crystal & space group & system & method & remark & result \\
\hline
4H-carborundum & P6$_3$mc, No. 186 & $\mathrm{Ta_{Si}}$ defect, 4H polytype, silicon k site, 0 charge state, spin-1/2, approximate point group C1 & DD-PBE0 on HSE06 geometries & not fully relaxed & summed spin population Σρ(C) 0.20 electrons; summed spin population Σρ(Si) 0.23 electrons; summed spin population Σρ(Ta) 0.57 electrons \\
interfacial diffusion of S along the Ti-terminated Ir(111)–TiN(111) coincidence boundary & - & 16:13 surface unit cells, twist angle 13.9°, in-plane strain in TiN of 0.8% and 0.8% & DFT-PBEsol & the same calculation in r2SCAN missed its lab check; an idealized interface & segregation energy relative to the most stable site in bulk Ir (negative = favourable) -1.08 eV \\